With DFT-HSE06, we obtain for the (110) face of Mn$_{3}$IrSi in P2$_{1}$3, No. 198 (8.8 Å thick film) (remark: doubtful) a WF of 4.6 eV.

With DFT-r2SCAN, we obtain for the (10-10) face of Y$_{3}$PTe$_{2}$ in P-3m1, No. 164 (14.3 Å thick film) a WF of 3.4 eV.

With DFT-HSE06, we obtain for the (110) face of AuAg$_{8}$ in I4/mmm, No. 139 (12.2 Å thick film) a WF of 4.1 eV.

Calculations on the (110) face of Ti$_{3}$In in Fm-3m, No. 225 (4.6 Å thick film) with DFT-PBEsol (remark: doubtful: the cells may differ in a second way, such as a distortion that only some of them made, so their differences needn't come from the stated change) yield a WF of 4.0 eV.

Calculations on the (001) face of CaLaSe$_{2}$ in I4$_{1}$/amd, No. 141 (11.9 Å thick film) with DFT-r2SCAN (remark: doubtful) yield a WF of 2.1 eV.

Calculations on the (100) surface of HfTaGe in P4/nmm (9.5 Å film) with rev-vdW-DF2 yield a WF of 4.4 eV.

With optB86b-vdW, we obtain for a thin (110)-oriented layer of Y$_{2}$PtIn (~10 Å thick, indexed on the ordered crystal's axes, outermost In replaced by Cd) a WF of 3.5 eV.

Calculations on the (11-20) surface of NiAgCu2 in R-3m (3.9 Å film) with DFT (LDA) yield a WF of 4.5 eV.

Calculations on the point defect $\mathrm{Br_{Se}}$ (next to 2 Ti and 1 Zr) in a sheet of HfZrTi$_{2}$Se$_{8}$ (1/32 substitution) with DFT-r2SCAN yield a WF of 5.3 eV.

With r2SCAN+SOC, we obtain for the (110) face of TiRuRhIn in F-43m, No. 216 (8.8 Å thick film) a WF of 4.4 eV.

Calculations on the (010) surface of Ca2PtAu in P21/m (6.6 Å film) with DFT-HSE06 yield a WF of 3.2 eV.

Calculations on the (001) face of Ir$_{2}$Ni in I4/mmm, No. 139 (16.2 Å thick film) with DFT-PBEsol yield a WF of 5.7 eV.

Calculations on the (11-20) face of BaSrIrGa in R3m, No. 160 (4.3 Å thick film) with r2SCAN+SOC yield a WF of 2.4 eV.

With DFT-r2SCAN, we obtain for the (11-20) surface of Ag2Al7 in P-31m (7.6 Å film) a WF of 4.2 eV.

With DFT-HSE06, we obtain for the (110) surface of Co3Pt4Cu in P4/mmm (3.8 Å film) (remark: doubtful: the cells may be in different spin or electronic states, so their differences needn't come from the stated change) a WF of 5.0 eV.

With HSE03, we obtain for the (110) surface of Sc2NbZn in P4/mmm (4.3 Å film) a WF of 3.7 eV.

With r2SCAN+D3(BJ)+SOC, we obtain for the (11-20) face of Pd$_{2}$Te$_{3}$ in R-3, No. 148 (10.6 Å thick film) a WF of 5.0 eV.

With DFT-HSE06, we obtain for the (110) face of Ti$_{3}$GaO in Cmcm, No. 63 (11.8 Å thick film) a WF of 3.5 eV.

Calculations on the (110) face of RuCoGaGe in F-43m, No. 216 (6.2 Å thick film) with DFT-r2SCAN yield a WF of 4.8 eV.

With DFT-HSE06, we obtain for the (001) surface of ε-FeSi in P213 (6.6 Å film) (remark: doubtful) a WF of 4.2 eV.

Calculations on the (100) face of Co$_{2}$Pt in Pnma, No. 62 (10.3 Å thick film) with DFT (LDA) yield a WF of 4.9 eV.

Calculations on the (100) face of Y$_{4}$Al$_{2}$O in I4/mmm, No. 139 (6.8 Å thick film) with DFT-r2SCAN yield a WF of 2.9 eV.

With DFT-HSE06, we obtain for the point defect $\mathrm{Sc_{Zr}}$ (site 1 of 2) in a sheet of Zr$_{4}$SnSe$_{10}$ (6.25% Sc doping) (remark: doubtful: the k-mesh, or the interpolation on it, may be too coarse) a WF of 6.2 eV.

Calculations on the (100) face of Ca$_{2}$Ir$_{2}$Ga in Immm, No. 71 (4.0 Å thick film) with DFT (LDA) yield a WF of 3.6 eV.

With DFT-HSE06, we obtain for the (010) surface of Y3Pt2Si3 in Cmcm (10.3 Å film) a WF of 3.2 eV.

With DFT-PBEsol, we obtain for the (110) face of MnRh$_{2}$Ga in Fm-3m, No. 225 (8.4 Å thick film) a WF of 4.7 eV.

With DFT-r2SCAN, we obtain for a thin (110)-oriented layer of MnFe$_{2}$PdNi$_{2}$ (thickness ≈ 7 Å, Pt substituted for the outermost Mn) a WF of 4.7 eV.

With r2SCAN+D3(BJ), we obtain for an atomically thin sheet of Nb$_{2}$Se in P4/nmm, No. 129 (thickness of 3 layers) a WF of 4.0 eV.

With DFT-PBEsol, we obtain for the (110) face of TiNbVIr in F-43m, No. 216 (6.5 Å thick film) a WF of 4.5 eV.

With DFT-PBEsol, we obtain for the (11-20) face of BaPd$_{2}$Ge in R-3m, No. 166 (4.4 Å thick film) a WF of 3.5 eV.

Calculations on a thin (100)-oriented layer of TiSiSb (slab thickness of about 9 Å, surface indexed in the ordered cell) with DFT-HSE06 yield a WF of 4.3 eV.

With DFT-HSE06, we obtain for a thin (0001)-oriented layer of BaPb$_{3}$ (thickness ≈ 14 Å, In substituted for the outermost Pb) a WF of 3.1 eV.